First-principles data

Compound	Symmetry	Theory	Average DOS within approximately ±0.4 eV of the Fermi level [states/eV per atom]
HfNbO4	No. 109	PW91	0.517